First-principles data

## amorphous InGaZnO4 of low density (4.75 g/cm³), O atom (bonded to 1 In, 1 Ga and 1 Zn; 3.41 Å from the defect) at interstitial H (charge -1; as H on metal; nearest metals Ga at 1.5 Å, In at 3.0 Å, Ga at 3.2 Å, Ga at 3.4 Å and Ga at 3.5 Å)
LAK on r²SCAN geometries results
remark: such values missed their lab check; a learned potential made the glass; usually not the lowest form at this charge; the sign means little, as η is near 1
quadrupole coupling C_Q of ¹⁷O: -3.50 MHz